DFT results

With HSE, we obtain for Ti2VSiC4 in P3m1 (uniaxial [11-20] strain of -0.5%) a density of states within about 0.2 eV of the Fermi energy of 0.198 states/eV per atom, a strain energy of 0.247 meV per atom and a uniaxial stress σ (positive in tension) of -1.330 GPa.
Calculations on InSeI in C2/m with r²SCAN+D3(BJ) yield a length of lattice vector a of 15.71 Å, a cell length b of 4.182 Å, a unit-cell parameter c of 7.346 Å, a D_calc of 5.114 g/cc, an average nearest-neighbour interatomic distance of 2.653 Å and an average distance d_avg from In to the 4 nearest atoms of 2.662 Å. When InSeI (tetragonal, I41/a) is measured, the density is 4.69 g/cm³ (experimental density, not X-ray).